DFT results

tetragonal BaZn2Bi2 (I4/mmm) (ε_[110] = +1.5%, uniaxial) was studied in MACE-MPA-0 (machine-learned potential), where its energy relative to the unstrained cell equals 0.371 meV/atom and its uniaxial stress, positive in tension equals 0.268 GPa.